Computed values

Crystal, System, Functional, Remark, Result
reaction Cu(P(CH3)3)(Cp)* → Cu(Cp)* + P(CH3)3* on Al/Cu-terminated η2-CuAl(001) (axes b < c < a), -, r²SCAN+rVV10//rev-vdW-DF2, the same calculation in rev-vdW-DF2 missed its lab check, activation barrier from the adsorbed reactant 0.15 eV; energy of the transition state relative to the gas-phase reactant -1.89 eV
N2H4(ad) → 2 NH2(ad) on Mo(110) (N(CH3)2 precoverage: 4.5 nm⁻²), A = 1.12 nm², RPBE//rev-vdW-DF2, "the layer rearranges into a higher form than its reference, and a lower one may exist; the barrier may be too high, as the path starts above the reactants' lowest state; the reactant is unbound in this method, so this means little", activation barrier from the adsorbed reactant 1.26 eV
Ir(CH2CH)(C2H4)(acac)* → Ir(CH2CH)(C2H4)* + acac* on Ir(100), acac: acetylacetonate, rev-vdW-DF2, "this method missed its lab check; the saddle has no imaginary mode on a rigid slab; the barrier may be too low, as DFT didn't follow the whole path", activation barrier from the adsorbed reactant 0.68 eV
the reaction CHC* → C2* + H* on Ru(10-15) precovered with 8.9 O per nm², 1.35 nm² cell, optB88-vdW//rev-vdW-DF2, "the same calculation in rev-vdW-DF2 missed its lab check on clean surfaces' barriers; the layer rearranges into a higher form than its reference, and a lower one may exist; the search may have missed a lower arrangement of the layer", "activation barrier from the adsorbed reactant 0.95 eV; reverse activation barrier from the separately adsorbed products 0.16 eV; energy of the transition state less that on the clean surface, both relative to the gas 1.13 eV"
reaction Si3H8* → SiH3SiH2* + SiH3* on Si-terminated CoSi2(111) whose surface already holds 1.8 PF3 per nm², A = 1.12 nm², optB88-vdW//rev-vdW-DF2, the same calculation in rev-vdW-DF2 missed its lab check on clean surfaces' barriers, "activation barrier from the adsorbed reactant 0.96 eV; energy of the transition state relative to the gas-phase reactant 0.20 eV; energy of the transition state less that on the clean surface, both relative to the gas -0.05 eV"
the reaction Rh(MeCp)(chd)* → Rh(cyclo[C(CH2)CHCHCHCH])(chd)* + H* on Rh(211) precovered with 7.9 O per nm², "1.78 nm² cell, chd: 1,3-cyclohexadiene", r²SCAN+rVV10//rev-vdW-DF2, "the same calculation in rev-vdW-DF2 missed its lab check on clean surfaces' barriers; the layer rearranges into a higher form than its reference, and a lower one may exist; an adsorbate's ring lies on the surface, and has nearly left its metal; the slab's lower magnetic state isn't used", activation barrier from the adsorbed reactant 0.49 eV
"H transfer from adsorbed Ti(CH3)Cl3 to the surface, leaving adsorbed Ti(CH2)Cl3, on Si-terminated C54-TiSi2(111) already bearing 8.8 CH3 per square nanometer", A = 1.36 nm², RPBE//rev-vdW-DF2, "the surface itself rearranges; an adsorbed state may be short-lived; it may split as it lands; the layer rearranges into a higher form than its reference, and a lower one may exist; may include a further rebuilding of the surface; the reactant is unbound in this method, so this means little", activation barrier from the adsorbed reactant 3.83 eV
I elimination from adsorbed cyclo[CH(SiI3)CHCHCHCH] to cyclo[CH(SiI2)CHCHCHCH]* and I* on the tetragonal MoSi2(110) surface terminated by both Mo and Si, -, RPBE//rev-vdW-DF2, an earlier saddle may be higher, activation barrier from the adsorbed reactant 0.69 eV; energy of the transition state relative to the gas-phase reactant -0.48 eV
reaction Al(EtCp)(CH3)2* → Al(CH3)2* + (EtCp)* on Al-terminated RuAl(100), -, optB88-vdW//rev-vdW-DF2, "the same calculation in rev-vdW-DF2 missed its lab check; an adsorbate's ring lies on the surface, and has nearly left its metal", activation barrier from the adsorbed reactant 0.42 eV
reaction Al(CH3CH(CH2)CH3)2I* → Al(CH3CH(CH2)CH3)I* + CH3CH(CH2)CH3* on Al/Cu-terminated θ-CuAl2(101), -, RPBE//rev-vdW-DF2, -, activation barrier from the adsorbed reactant 0.51 eV; energy of the transition state relative to the gas-phase reactant 0.32 eV
reaction Al(CH3CH(CH2)CH3)(Cp)* → Al(Cp)* + CH3CH(CH2)CH3* on Al-terminated NiAl(100), -, RPBE//rev-vdW-DF2, "an adsorbate's ring lies on the surface, and has nearly left its metal", activation barrier from the adsorbed reactant 0.86 eV
surface reaction SiF2_ads → SiF_ads + F_ads on single-crystal Pt(111), -, r²SCAN+rVV10//rev-vdW-DF2, the same calculation in rev-vdW-DF2 missed its lab check, activation barrier from the adsorbed reactant 1.64 eV; energy of the transition state relative to the gas-phase reactant -2.33 eV